Si on C's site near the interface of SiO2 on 4H-SiC(1-100), 0.2 Å into the amorphous SiO2 from interface 1, at a site bonded to 1 O + 3 Si by DFT-r2SCAN (remark: one site in one model; one charge is only metastable; the same calculation in HSE06 missed its lab check) -> transition level above valence band of 4H-SiC (0/-1) 3.10 eV, transition level above valence band of 4H-SiC (-1/-2) 3.53 eV